We ran r2SCAN on LuCoIr2B2 in Cmmm and found that its absorption of a small sphere in water (400 to 700 nm) is 14 μm²/μm³ and its absorption of a small sphere in water (700 to 1350 nm) is 4.5 μm²/μm³. When Ba2PbZrO6 in Fm-3m is calculated with r2SCAN, the energy above hull is 0.0 meV/atom, the cohesive energy is 5.73 eV/atom, the density is 7.28 g/cm³ and the formation energy with spin-orbit coupling is -2.738 eV/atom. When Ag5Al in P2/m is calculated with r2SCAN, the interband ε2 (3 eV) is 5.0 and the interband ε2 (5 eV) is 3.6. When AgBi5Nb4O18 in Cm is calculated with r2SCAN, the hole mass (along a) is 1.8 m_e. We ran r2SCAN on Ag6MgF8 in R-3 and found that its shear modulus is 17.4 GPa, its Young's modulus is 48.5 GPa, its Poisson ratio is 0.40, its density is 6.73 g/cm³, its hydrostatic bulk modulus is 78.1 GPa and its universal anisotropy index is 0.80. When RaDyAgS3 in C2/m is calculated with HSE06 (remark: 4f levels left out), the calculated band gap is 2.0 eV. When RhIrGaAl in F-43m is calculated with r2SCAN, the electrons per atom (filled shells, Ga 4p) is 2.2, the band centre from the Fermi level (filled shells, Ga 4p) is -5.38 eV, the electrons per atom (filled shells, Al 3p) is 2.0 and the band centre from the Fermi level (filled shells, Al 3p) is -5.37 eV. We ran HSE06 on LiSrGdSe3 in C2/m and found that its calculated least direct gap is 2.34 eV. We ran r2SCAN+U on Na2CoCl4 in Pnma and found that its electron effective mass is 15.00 m_e. We ran r2SCAN on CrMn5Co2 in I4/mmm and found that its elastic constant (C11) is 177 GPa, its elastic constant (C12) is 52.4 GPa, its elastic constant (C13) is 90.4 GPa, its elastic constant (C33) is 160 GPa, its elastic constant (C44) is 128 GPa and its elastic constant (C66) is 101 GPa. We ran r2SCAN on Ca3InSn3 in C2/m (remark: elastically unstable) and found that its density is 4.77 g/cm³. We ran r2SCAN+rVV10 on Ra2H2Po in I4/mmm and found that its mean Bader basin volume (Ra) is 32.8 Å³, its mean Bader basin volume (H) is 14.3 Å³ and its mean Bader basin volume (Po) is 55.5 Å³.